DFT (PBEsol) predicts that LaAgC in P4/nmm (on the lattice of LaAgO) has a DOS near EF (about ±0.2 eV) of 0.478 states/eV per atom.